Simulation summary

According to r²SCAN+SOC, the (001) surface of MgLa2 (Cmcm) (8.6 Å film) (remark: doubtful: the cells may differ in a second way, such as a distortion that only some of them made, so their differences needn't come from the stated change) has an electron work function of 3.10 eV.
At the r2SCAN level, the (100) surface of SrZn3 (C2/m) (15.2 Å film) shows an electron work function of 2.93 eV.